At the PBEsol level, the (110) surface plane of SrCa$_{3}$Ge$_{2}$ in Pmc2$_{1}$ (4.3 Å film) shows a surface energy γ of 0.76 J m-2.

At the MS1 level, the (010) surface of BaPdIn in C2/m (9.5 Å film) (remark: doubtful: it includes the strain energy of another functional's geometry) shows a surface energy γ of 0.77 J m-2.

According to r2SCAN+rVV10, the (110) surface plane of Mn$_{2}$IrAl in F$\bar{4}$3m (4.1 Å film) has a surface energy γ of 1.96 J m-2.

At the r2SCAN+rVV10 level, the (001) surface plane of Ti$_{3}$Ni$_{2}$Si$_{4}$ in C2/m (13.6 Å film) shows a surface energy γ of 1.91 J m-2.

At the r²SCAN level, the (11$\bar{2}$0) surface plane of Mg$_{2}$BiN in R$\bar{3}$m (9.9 Å film) shows a surface energy γ of 1.11 J m-2.

According to PBEsol, the (10$\bar{1}$0) surface plane of V$_{4}$In$_{2}$CN in P$\bar{3}$m1 (10.3 Å film) has a surface energy γ of 2.42 J m-2.

According to PBEsol, a (100)-oriented surface of tetragonal YCuBi2 in No. 129 (6.7 Å thick film) has a surface energy γ of 0.81 J m-2.

According to PET-OMat-S (machine-learned potential), the (010) surface plane of La$_{2}$PdIn$_{2}$ in C2/m (6.0 Å film) has a surface energy γ of 0.80 J m-2.

According to PBEsol, the (110) surface plane of CoCr$_{2}$Se$_{4}$ in C2/m (10.2 Å film) (remark: doubtful) has a surface energy γ of 0.73 J m-2.

According to MS-B86bl, the (110) surface of pyrite-type GeN2 in Pa-3 (9.9 Å film) has a surface energy γ of 2.26 J m-2.

At the r2SCAN+SOC level, the (100) surface plane of Ca$_{3}$Ir$_{2}$B in C2/c (9.0 Å film) (remark: doubtful: it includes the strain energy of another functional's geometry) shows a surface energy γ of 1.16 J m-2.

According to optB86b-vdW, the (100) surface plane of Ta$_{3}$Mo in I4/mmm (11.5 Å film) (remark: doubtful: it includes the strain energy of another functional's geometry) has a surface energy γ of 2.80 J m-2.

According to optB86b-vdW, the (11$\bar{2}$0) surface plane of NiAuSnSb in P3m1 (4.1 Å film) (remark: doubtful: it includes the strain energy of another functional's geometry) has a surface energy γ of 0.87 J m-2.

According to HSE06, the (100) surface of Sr2NiO3Cl in P4/nmm (5.7 Å film) (remark: doubtful: it includes the strain energy of another functional's geometry) has a surface energy γ of 0.84 J m-2.

At the PBEsol level, the (10$\bar{1}$0) surface plane of Pb$_{3}$SnS$_{4}$ in R$\bar{3}$m (4.8 Å film) shows a surface energy γ of 0.34 J m-2.

According to PBEsol, the (11$\bar{2}$0) surface plane of MgLaPdAg in R3m (4.6 Å film) has a surface energy γ of 1.01 J m-2.

According to r2SCAN+rVV10, the (100) surface plane of WFe$_{2}$Ni in I$\bar{4}$m2 (7.2 Å film) (remark: doubtful: it includes the strain energy of another functional's geometry) has a surface energy γ of 3.24 J m-2.

According to r2SCAN+rVV10, the (10$\bar{1}$0) surface plane of LISe in R$\bar{3}$m (11.2 Å film) has a surface energy γ of 1.01 J m-2.

According to CHGNet 0.3.0 (machine-learned potential), the (010) surface plane of double perovskite Ca$_{2}$NiWO$_{6}$ (11.0 Å film) has a surface energy γ of 1.01 J m-2.

According to PET-OMAD-S (machine-learned potential), the (001) surface plane of Sc$_{5}$Sb$_{4}$S in I4/mmm (14.2 Å film) has a surface energy γ of 0.65 J m-2.

According to optB88-vdW, the (101) surface plane of ZrTi$_{4}$ in I4/m (10.5 Å film) (remark: doubtful: it includes the strain energy of another functional's geometry) has a surface energy γ of 2.07 J m-2.

According to optB88-vdW, the (010) surface plane of zirconium(IV) telluride in C2/m (7.7 Å film) (remark: doubtful: it includes the strain energy of another functional's geometry) has a surface energy γ of 0.95 J m-2.

At the HSE06 level, the (11$\bar{2}$0) surface plane of MgHfAs$_{2}$ in R$\bar{3}$m (5.7 Å film) (remark: doubtful: it includes the strain energy of another functional's geometry) shows a surface energy γ of 1.37 J m-2.

At the HSE06 level, the (10-10) surface of KBiTe2 in R-3m (3.9 Å film) (remark: doubtful: it includes the strain energy of another functional's geometry) shows a surface energy γ of 0.34 J m-2.